DFT results

Q: What does DFT-LDA give for A15 triniobium aluminide?
A: The volume is 16.9 Å³/atom.